orthorhombic Sr5Se4Te in Immm
functional: HSE06
theoretical minimum direct energy gap: 2.971 eV

orthorhombic BSeCl in Amm2, +1% uniaxial deformation along [010]
functional: r²SCAN+D3(BJ)
E_strained − E_unstrained: 0.109 meV per atom
axial stress under uniaxial loading (tensile positive): 0.141 GPa

tetragonal Ag5Cu3 in P4/mmm, +0.75% uniaxial deformation along [110]
functional: EAM (force field)
E_strained − E_unstrained: 0.128 meV per atom
axial stress under uniaxial loading (tensile positive): 0.370 GPa

TaNb in Cmme
functional: PBEsol
bulk modulus B: 196 GPa

antifluorite Mg2C, (001)-plane biaxial strain: +3%
functional: HSE06
lowest q = 0 optical phonon frequency ν_opt (minus sign if imaginary): 341.7 cm⁻¹

rhombohedral Al2NP in R3m
functional: r²SCAN
mass per unit volume: 2.729 g cm⁻³
mean nearest-neighbour distance: 2.045 Å
cell parameter a: 3.466 Å
lattice parameter c: 34.72 Å
average distance from the Al site to its first coordination shell: 2.125 Å

Ir5Ni in P4/mmm, +2% biaxial strain in the (110) plane
functional: r²SCAN
electronic density of states near the Fermi level (within about 0.2 eV): 1.024 states/eV per atom
mean in-plane stress (negative in compression): 10.86 GPa

tetragonal AgCu in P4/nmm
functional: r²SCAN+SOC
electronic density of states near the Fermi level (within about 0.2 eV): 0.270 states/eV per atom
mean carrier speed at the Fermi energy: 11.24 10⁵ m/s

Ti4VPd3 in P4/mmm
functional: PET-MAD-S 1.6 (machine-learned potential)
bulk modulus B: 142 GPa

Ta2NbAsP2 in Amm2
functional: PBEsol
remark: doubtful
electrical resistivity at 300 K: 20.6 μΩ·cm

rhombohedral MgCdO2 in R3m
functional: rVV10
conduction-band effective mass: 0.17 m0

monoclinic Cd3Zn3O2Te4 in Cm
functional: r²SCAN+D3(BJ)
electronic density of states near the Fermi level (within about 0.4 eV): 0.144 states/eV per atom

orthorhombic NbRuNiCu in Pmmm
functional: HSE06
bulk modulus B: 228 GPa

Ba2Mg2SeS3 in Pmm2, +1% uniaxial strain along [001]
functional: HSE06
theoretical energy gap: 3.04 eV

GeBi2SeTe3 in R3m, +2.4% biaxial strain in the (11-20) plane
functional: r²SCAN+rVV10
remark: without LO-TO splitting
highest optical phonon frequency at Γ: 181 cm⁻¹

tetragonal CsKRb2Mg4P4 in I4mm
functional: HSE06
Debye characteristic temperature from elastic data: 280.0 K

cubic ScPdAs in F-43m
functional: PBEsol
direction-averaged hole mass m_h (harmonic mean): 0.212 m0
Hill shear modulus: 43.72 GPa
Young's modulus (Voigt–Reuss–Hill average): 117.0 GPa
elastic tensor component C11: 156.8 GPa
elastic tensor component C12: 102.9 GPa

tetragonal Zr3Ni2Ga in P4/mmm
functional: PET-OMat-S (machine-learned potential)
volume: 17.3 Å³ per atom

rhombohedral GaAl2B2N5 in R3m
functional: r²SCAN
volume: 8.8 Å³ per atom

tetragonal MnRh2Sn in I4/mmm
functional: PBEsol
polycrystalline longitudinal sound velocity: 5.274 km/s
S-wave velocity of the polycrystalline material: 2.648 km/s
Debye characteristic temperature from elastic data: 359.8 K

blue gold (AuIn2)
functional: r²SCAN+SOC
electronic density of states near the Fermi level (within about 0.2 eV): 0.327 states/eV per atom
mean carrier speed at the Fermi energy: 11.52 10⁵ m/s

Ta3Pd2 in I4/mmm, +2% biaxial strain in the (001) plane, other dimensions held
functional: r²SCAN+SOC
theoretical energy gap: 0.00 eV

trigonal MgBeZn4Te6 in P3m1
functional: PBEsol+U
conduction-band effective mass: 0.13 m0

tetragonal Ca2YCu3 in P4/mmm
functional: PBEsol
electronic density of states near the Fermi level (within about 0.2 eV): 0.715 states/eV per atom
Hill shear modulus: 25.47 GPa
Young's modulus (Voigt–Reuss–Hill average): 65.22 GPa
elastic tensor component C11: 79.07 GPa
elastic tensor component C12: 33.24 GPa
elastic tensor component C13: 34.32 GPa